First-principles data

a-InGaZnO₄ model prepared by cooling at 3 K/ps, O atom (neighbours Ga at 1.87 Å (which has 4 O), Zn at 2.12 Å (5 O), In at 2.19 Å (5 O), In at 2.33 Å (5 O); 2.49 Å from the defect) at interstitial H (charge -1; as H on metal; nearest metals In at 1.9 Å, In at 2.0 Å, Ga at 2.7 Å, Ga at 2.8 Å and Zn at 3.0 Å) | r2SCAN ΔSCF (remark: not checked against measurements; a learned potential made the glass; usually not the lowest form at this charge; without the cell's charged background, about 0.2 eV higher per unit of positive charge) | EB(O 1s) − ⟨EB(O 1s, defect-free film)⟩ -0.17 eV